Simulation summary

formula; theory; remark; ΔE_elec of reaction [eV]; ΔG_rxn (200 °C, each gas at 1 bar) [eV]; ΔG_rxn (300 °C, each gas at 1 bar) [eV]; ΔG_rxn (400 °C, each gas at 1 bar) [eV]
the reaction 3 Mo(C6H6)2(g) + SiH3CH3(g) → Mo3Si(s) + 37/6 C6H6(g) + 5/2 H2(g); optB88-vdW//rev-vdW-DF2; this method missed its lab check, putting depositions too far uphill; -5.18; -8.46; -9.10; -9.74